Simulation summary

* Ru substituting for Ni at the Σ5 (310)[001] symmetric tilt grain boundary in CsCl-type NiAl, one solute atom per 0.78 nm²: RPBE (remark: not checked against measurements) Rice-Wang embrittlement energy per solute atom, signed negative for embrittlers and positive for cohesion enhancers, solute at its lowest-energy site on either fracture surface 0.11 eV